[rev-vdW-DF2] reaction Ni(iPr-amd)2(g) + AlH(CH3)2(g) → NiAl(s) + HiPr-amd(g) + CH3CHCH2(g) + CH3CCH(g) + CH3CN(g) + HCN(g) + 5/2 H2(g) + CH4(g), HiPr-amd: N,N'-diisopropylacetamidine, iPr-amd: N,N'-diisopropylacetamidinate (remark: this method missed its lab check, putting depositions too far uphill): reaction energy without zero-point or thermal corrections = 2.88 eV, free energy of reaction, ΔGr, at 200 °C and a partial pressure of 1 bar for each gas = -2.41 eV, free energy of reaction, ΔGr, at 300 °C and a partial pressure of 1 bar for each gas = -3.36 eV, free energy of reaction, ΔGr, at 400 °C and a partial pressure of 1 bar for each gas = -4.30 eV
[optB88-vdW//rev-vdW-DF2] reaction MoI4(g) + NH3(g) → MoN(s) + 3/2 H2(g) + 2 I2(g) (remark: this method missed its lab check, putting depositions too far uphill): reaction energy without zero-point or thermal corrections = 0.81 eV, free energy of reaction, ΔGr, at 200 °C and a partial pressure of 1 bar for each gas = -0.11 eV, free energy of reaction, ΔGr, at 300 °C and a partial pressure of 1 bar for each gas = -0.23 eV, free energy of reaction, ΔGr, at 400 °C and a partial pressure of 1 bar for each gas = -0.35 eV
[optB88-vdW//rev-vdW-DF2] conversion of Ni(PF3)4(g) + 2 SiH2I2(g) into NiSi(s) + SiI4(g) + 4 PF3(g) + 2 H2(g) (remark: this method missed its lab check, putting depositions too far uphill): reaction energy without zero-point or thermal corrections = 0.85 eV, free energy of reaction, ΔGr, at 200 °C and a partial pressure of 1 bar for each gas = -2.06 eV, free energy of reaction, ΔGr, at 300 °C and a partial pressure of 1 bar for each gas = -2.60 eV, free energy of reaction, ΔGr, at 400 °C and a partial pressure of 1 bar for each gas = -3.14 eV
[rev-vdW-DF2] reaction 5 Ti(N(CH3)2)2Cl2(g) + 11 Si2Cl6(g) → Ti5Si3(s) + 19 SiCl4(g) + 10 CH3NCH2(g) + 5 H2(g) (remark: this method missed its lab check, putting depositions too far uphill): reaction energy without zero-point or thermal corrections = 16.30 eV, free energy of reaction, ΔGr, at 200 °C and a partial pressure of 1 bar for each gas = 3.70 eV, free energy of reaction, ΔGr, at 300 °C and a partial pressure of 1 bar for each gas = 1.54 eV, free energy of reaction, ΔGr, at 400 °C and a partial pressure of 1 bar for each gas = -0.61 eV